First-principles data

DFT-r2SCAN predicts that dissolved Re in NbSi2 in P6222 (rich limits set by the pure elements or spontaneous vacancies, ignoring other compounds) (remark: this method missed its lab check) has an equilibrium activation energy Q for diffusion via Nb vacancies in the Nb-rich limit, measured from its lowest-energy site of 8.92 eV and an equilibrium activation energy for diffusion by the Nb vacancy mechanism, relative to its most stable site (Si-rich limit) of 7.32 eV.
r2SCAN+rVV10 with HSE06 band edges gives the point defect Pb<sub>Ge</sub> in cristobalite-like germanium(IV) selenide in I-42d a 0–0 transition energy for hole capture starting from charge state -2 of 1.56 eV, a relaxation energy for hole capture in charge state -2 of 0.45 eV, a mean phonon energy of the q → q + 1 hole-capture transition with q = -2 of 15 meV, a lower bound on the HR factor for hole capture at charge -2 of 29.5, a classical barrier for nonradiative hole capture in charge state -2 of 0.69 eV and a full width at half maximum of the emission band at 300 K for hole capture at charge -2 of 0.36 eV.
r2SCAN+rVV10 predicts that the reaction Pb (adatom) + Si (top layer) → Pb (top layer) + Si (adatom) (an adatom's exchange into the top layer) on clean strained Si(001)-(2×1), ε<sub>∥</sub> = +1.5% (2.44 nm² surface cell) (remark: not checked against measurements; a bare dimer is flat rather than buckled in some state; on this stretched face a flat dimer may be lower) has a reaction energy of 0.42 eV and a ΔE<sub>r</sub> (product at best site found) of 0.28 eV.
HSE06+D3(BJ) predicts that an O vacancy near the interface between amorphous HfO<sub>2</sub> and monolayer MoS<sub>2</sub>, HfO<sub>2</sub> on top (site in the amorphous HfO<sub>2</sub> film, 4.3 Å off interface 2, CN = 4 (Hf)) (remark: one site in one model; one charge is only metastable; includes a wider rearrangement of the stack; not converged with the cell's size; a lower structure may be missing; this method missed its lab check) has a thermodynamic charge transition level ε(+2/+1) relative to the valence band maximum of monolayer MoS<sub>2</sub> of 3.43 eV, an ε(+2/+1) below the CBM of monolayer MoS<sub>2</sub> of -1.31 eV, a +2/+1 trap level above the valence band edge of amorphous HfO<sub>2</sub> of 4.32 eV and an E<sub>C</sub> − E<sub>t</sub> (+2/+1, a-HfO<sub>2</sub>) of 1.24 eV.